DFT results

CuHgAl₄ intermetallic (P4/mmm) by PET-OMat-S (machine-learned potential) (remark: doubtful: the cell and its end members may not have kept one structure) → E_mix (ref. HgAl₂ and CuAl₂, both Fm3̄m) -13.24 meV/atom